Calculated properties

1. cadmium orthogermanate (space group R-3): r2SCAN meta-GGA net spin moment 0.00 Bohr magnetons per atom
2. zinc-blende GaAs (space group F-43m), Zr on Ga's site: the study of a defect in HSE06 (with r²SCAN's lattice and size correction) HSE06 energy separation between the deepest defect level and the nearest band edge 0.23 eV, ionisation energy of the Zr donor (E_CBM − ED) from HSE06 0.23 eV
3. thorium nitride iodide (space group P4/nmm): the RPA on parting layers (on PBEsol's orbitals, with r²SCAN+rVV10's spacing and relaxation) RPA exfoliation energy 12.2 meV Å⁻²
4. scandium (1 0 0) surface (space group Fm-3m): r2SCAN meta-GGA specific surface energy 1.22 J/m2
5. ordered Hf0.2Zr0.8N (0 0 1) surface (space group I4/m): r2SCAN meta-GGA workfunction 2.15 eV
6. CuGeAsTe (space group I212121), (112) surface: r2SCAN meta-GGA r2SCAN molecular adsorption energy of CH4 -0.05 eV
7. LiSn2P2 (space group R-3m): vdW-DF3-opt2 ρ 4.68 g cm⁻³, decomposition energy ΔEd (compound minus competing phases) 8 meV per atom, N(EF) 0.31 per eV per atom
8. ordered CdSe0.75S0.25 (space group Pmn2_1): r²SCAN+rVV10 Wulff shape flatness 1.014, percentage of total facet area from the dominant form in the equilibrium morphology 20 %, Wulff-shape surface energy Σγ_hkl A_hkl/ΣA_hkl 0.52 J/m2, E_f of a 5 nm nanoparticle -0.622 eV per atom
9. ordered Mg0.75Cd0.25O (space group Pmn2_1): r2SCAN meta-GGA ρ 4.04 g cm⁻³, decomposition energy ΔEd (compound minus competing phases) 106 meV per atom, cohesive energy (E_coh) 4.63 eV per atom
10. La2S3 (space group Pnma), (013) surface: r2SCAN meta-GGA r2SCAN molecular adsorption energy of H2 -0.11 eV
11. Cd2TeSe (space group P-4m2), Cu on Cd's site: the study of a defect (r²SCAN+rVV10, along one configuration coordinate) defect luminescence FWHM at room temperature 0.21 eV
12. NbScO2 (1 0 0) surface (space group P2_1/m): r2SCAN meta-GGA (remark: on (100), next to Nb and O) Ea(H2* dissociation, r2SCAN) 0.96 eV, r²SCAN barrier height Eb for dissociative chemisorption of gaseous H2 0.859 eV, E_ads(dissociated H2, adjacent fragments, r2SCAN) 0.33 eV, H2 dissociation TS energy (r2SCAN) 0.86 eV
13. Zn7MgAg16Si8Se32 (space group I-4): r²SCANh atomic volume 24.2 Å³/atom
14. TlKGeTe5 (space group I4/mcm): r2SCAN meta-GGA bulk modulus B 21 GPa
15. NiV (1 1 2) surface (space group I4_1/amd): r2SCAN meta-GGA workfunction 4.63 eV
16. spinel magnesium scandium selenide: DD-r²SCANH with spin-orbit coupling excess of the smallest direct bandgap over the fundamental bandgap at the DD-r2SCANH level 0.00 eV